Calculated properties

| Compound | Space group | Method | Density of states within about 0.4 eV of the Fermi energy [states/eV per atom] |
|---|---|---|---|
| Pt12AlSi3 | P4/mmm, no. 123 | DFT (LDA) | 0.381 |